Computed values

rhombohedral Ba8 Sb6 Sr1 in R-3, rhombohedral / hybrid DFT (HSE06) / calculated band gap: 0.7 eV
cubic Ba1 O6 Sn1 Sr1 Zr1 in F-43m, cubic / hybrid DFT (HSE06) / calculated band gap: 6.0 eV
Zr2S in P63/mmc / hybrid DFT (HSE06) / calculated band gap: 0.0 eV
monoclinic Ag1 O8 Os1 P2 in C2/m, monoclinic / hybrid DFT (HSE06) / calculated band gap: 1.6 eV